DFT results

At the r2SCAN+rVV10 level, C20H18OS (space group P21, no. 4) shows an electron effective mass m* of 3.90 m0.